{"formula": "MgO", "case": "defect pair of a gallium atom occupying a magnesium lattice site and a sodium atom occupying a magnesium lattice site, ground-state configuration in each charge state", "xc": "DFT (r2SCAN)", "remark": "not checked against measurements", "lowest eigenvalue of the elastic dipole tensor in charge state 0 (positive for lattice expansion) [eV]": 2.6, "middle principal value of the elastic dipole tensor Pij at q = 0 (positive = expands the crystal) [eV]": 3.8, "largest eigenvalue of the defect force-dipole tensor at charge 0 (positive when the defect expands the lattice) [eV]": 3.8}
{"formula": "GaN", "case": "defect pair of a calcium atom occupying a gallium lattice site and a magnesium atom occupying a gallium lattice site, ground-state configuration in each charge state", "xc": "DD-r2SCAN", "remark": "not checked against measurements", "lowest principal elastic dipole moment at charge -1 and EF = Ev (positive sign: defect expands the lattice) [eV]": 15.2, "middle principal elastic dipole moment at charge -1, Fermi level at VBM (sign convention: positive expands the crystal) [eV]": 19.4, "maximum eigenvalue of the elastic dipole tensor Pij for q = -1 and EF = E_VBM (positive = expansive) [eV]": 19.7}
{"formula": "baddeleyite-type HfO₂", "case": "defect pair of a magnesium atom occupying a hafnium lattice site and an yttrium atom occupying a hafnium lattice site, ground-state configuration in each charge state", "xc": "DFT (r2SCAN)", "remark": "the pair may not be bound; not checked against measurements", "lowest principal elastic dipole moment at charge -3 and EF = Ev (positive sign: defect expands the lattice) [eV]": 7.6, "middle principal elastic dipole moment at charge -3, Fermi level at VBM (sign convention: positive expands the crystal) [eV]": 8.6, "maximum eigenvalue of the elastic dipole tensor Pij for q = -3 and EF = E_VBM (positive = expansive) [eV]": 22.6}
{"formula": "AsGa", "case": "defect pair of a tellurium atom occupying an arsenic lattice site and a gallium-site vacancy, ground-state configuration in each charge state", "xc": "DFT (r2SCAN)", "remark": "the spin is unsure", "lowest eigenvalue of the elastic dipole tensor in charge state 0 (positive for lattice expansion) [eV]": -3.1, "middle principal value of the elastic dipole tensor Pij at q = 0 (positive = expands the crystal) [eV]": -3.1, "largest eigenvalue of the defect force-dipole tensor at charge 0 (positive when the defect expands the lattice) [eV]": 1.7}
{"formula": "corundum (Al₂O₃)", "case": "defect pair of a calcium atom occupying an aluminum lattice site and a hafnium atom occupying an aluminum lattice site, ground-state configuration in each charge state", "xc": "hybrid DFT (HSE06)", "remark": "the supercell may bias an open shell's anisotropy; not checked against measurements", "lowest principal elastic dipole moment at charge -1 and EF = Ev (positive sign: defect expands the lattice) [eV]": 22.9, "middle principal elastic dipole moment at charge -1, Fermi level at VBM (sign convention: positive expands the crystal) [eV]": 48.4, "maximum eigenvalue of the elastic dipole tensor Pij for q = -1 and EF = E_VBM (positive = expansive) [eV]": 48.4}
{"formula": "4H-SiC", "sg": "P63mc", "case": "S on C's site next to interstitial F, in its lowest form at each charge", "xc": "hybrid DFT (HSE06)", "remark": "not checked against measurements", "lowest principal elastic dipole moment at charge -1 and EF = Ev (positive sign: defect expands the lattice) [eV]": 23.9, "middle principal elastic dipole moment at charge -1, Fermi level at VBM (sign convention: positive expands the crystal) [eV]": 26.8, "maximum eigenvalue of the elastic dipole tensor Pij for q = -1 and EF = E_VBM (positive = expansive) [eV]": 28.7}
{"formula": "monoclinic ZrO2", "sg": "P21/c", "case": "La on Zr's site next to interstitial H, in its lowest form at each charge", "xc": "DD-r2SCAN", "remark": "not checked against measurements", "lowest eigenvalue of the elastic dipole tensor in charge state 0 (positive for lattice expansion) [eV]": 17.1, "middle principal value of the elastic dipole tensor Pij at q = 0 (positive = expands the crystal) [eV]": 23.3, "largest eigenvalue of the defect force-dipole tensor at charge 0 (positive when the defect expands the lattice) [eV]": 24.8}
{"formula": "BN", "sg": "F-43m", "case": "interstitial Ge, in the lowest form on its migration path", "xc": "DFT (PBEsol)", "remark": "not checked against measurements", "lowest eigenvalue of the elastic dipole tensor in charge state 0 (positive for lattice expansion) [eV]": 31.7, "middle principal value of the elastic dipole tensor Pij at q = 0 (positive = expands the crystal) [eV]": 46.4, "largest eigenvalue of the defect force-dipole tensor at charge 0 (positive when the defect expands the lattice) [eV]": 73.7}
{"formula": "OZn", "case": "iridium atom occupying a zinc lattice site, ground-state configuration in each charge state", "xc": "DD-r2SCAN", "remark": "not checked against measurements", "lowest principal elastic dipole moment at charge +2 and EF = Ev (positive sign: defect expands the lattice) [eV]": 6.5, "middle principal elastic dipole moment at charge +2, Fermi level at VBM (sign convention: positive expands the crystal) [eV]": 10.3, "maximum eigenvalue of the elastic dipole tensor Pij for q = +2 and EF = E_VBM (positive = expansive) [eV]": 16.0}
{"formula": "alpha-quartz O₂Si", "sg": "No. 154", "case": "defect pair of a fluorine atom occupying an oxygen lattice site and a magnesium atom occupying a silicon lattice site, ground-state configuration in each charge state", "xc": "HSEsol", "remark": "not checked against measurements", "lowest principal elastic dipole moment at charge -1 and EF = Ev (positive sign: defect expands the lattice) [eV]": 1.0, "middle principal elastic dipole moment at charge -1, Fermi level at VBM (sign convention: positive expands the crystal) [eV]": 2.1, "maximum eigenvalue of the elastic dipole tensor Pij for q = -1 and EF = E_VBM (positive = expansive) [eV]": 7.4}